First-principles data

| Formula | Space group | Theory | Result |
|---|---|---|---|
| platinum tin germanide Pt3Sn2Ge2 | C2/m, #12 | r2SCAN | elastic stiffness C46 25.1 GPa |
| lithium manganese chromium sulfide Li3MnCr2S6 | C2/m, #12 | r2SCAN shifted to the HSE06 gap | n(0) 2.97; electronic contribution to the dielectric constant 8.79; RI at 589 nm 2.97; birefringence Δn at long wavelengths 0.466; optical anisotropy Δn (589 nm) 0.689; E_onset (direct absorption, α = 1/μm) 0.91 eV |
| CoPt12In3 intermetallic | P4/mmm, #123 | r2SCAN | N(E_F) with SOC 0.76 per eV per atom |
| magnesium iridium arsenide MgIrAs | P-62m, #189 | r2SCAN | Im ε_inter at ħω = 3 eV 9.9; Im ε_inter at ħω = 5 eV 9.3 |
| Ti2PTe2 | R-3m | r2SCAN+rVV10 | Im ε_inter at ħω = 3 eV 19; Im ε_inter at ħω = 5 eV 7.3 |
| Au3Sn2Bi2 | C2/m | r2SCAN+rVV10 | elastic stiffness C46 -8.2 GPa |
| TaMnFeIr intermetallic | F-43m, #216 | r2SCAN | N(E_F) with SOC 0.30 per eV per atom; spin-orbit-corrected cohesive energy E_coh 5.80 eV/atom |
| Fe2Ni2Ir intermetallic | C2/m, #12 | r2SCAN | E_f -0.08 eV/atom |
| Nb3Mn2Al3 intermetallic | Immm, #71 | r2SCAN | main component V_zz of the EFG tensor at Mn -0.66 ×10²¹ V/m²; manganese electric field gradient (EFG) asymmetry parameter 0.54; magnitude of the Mn quadrupole coupling constant 5.28 MHz; highest nuclear quadrupole resonance frequency of manganese 1.51 MHz |
| V12Ga3Sn intermetallic | Pmmm, #47 | r2SCAN | G-modulus 60.7 GPa; elastic modulus 158 GPa; transverse contraction ratio 0.30; density 6.88 g/cm³; bulk modulus under hydrostatic loading 135 GPa; universal anisotropy factor A_U 0.20 |
| sodium thallium neptunium chloride NaTl2NpCl6 | C2/m, #12 | r2SCAN+rVV10 | E_above_hull 35 meV atom⁻¹; cohesive energy of the solid 3.76 eV/atom; density 4.98 g/cm³; formation energy with SOC -1.832 eV/atom |
| MnO4Sb | I4_1md, #109 | HSE06 | maximum magnitude of the atomic-sphere moment μ(Mn) 3.37 μB |
| Sr(SH)2·2H2O | C2/m, #12 | r2SCAN | r2SCAN gap without SOC 4.31 eV |
| MnRhBi3 | Cmmm | r2SCAN+rVV10 | bulk modulus K 46 GPa |
| Rb2AmTe3O12 | R-3m | r2SCAN shifted to the HSE06 gap | real part of the refractive index at 589 nm with the electric field perpendicular to c 1.84; refractive index n_c at 589 nm 1.94 |
| Fe4Pd15Cu | P4/mmm | r2SCAN | mean Fe Bader volume 10.7 Å3; mean Pd Bader volume 15.5 Å3; mean Cu Bader volume 11.5 Å3 |